{"formula": "Li10Zn21Ga6TeO38", "sg": "No. 143", "case": "oxygen monovacancy (V_{O})", "xc": "the study of a defect (r²SCAN, against HSE06's band edges)", "E_f(V_O) at E_F = E_VBM + E_g/2 in the O-poor limit [eV]": 0.43}
{"formula": "wolframite-type ScTaO4", "sg": "P2/c", "case": "O vacancy", "xc": "the study of a defect (r²SCAN, against HSE06's band edges)", "E_f(V_O) at E_F = E_VBM + E_g/2 in the O-poor limit [eV]": 0.19}
{"formula": "La2HfO5", "sg": "No. 62", "case": "oxygen monovacancy (V_{O})", "xc": "the study of a defect (r²SCAN, against HSE06's band edges)", "E_f(V_O) at E_F = E_VBM + E_g/2 in the O-poor limit [eV]": -1.69}
{"formula": "La5Nd3O12", "sg": "I212121", "case": "O vacancy", "xc": "the study of a defect (r²SCAN, against HSE06's band edges)", "E_f(V_O) at E_F = E_VBM + E_g/2 in the O-poor limit [eV]": -1.54}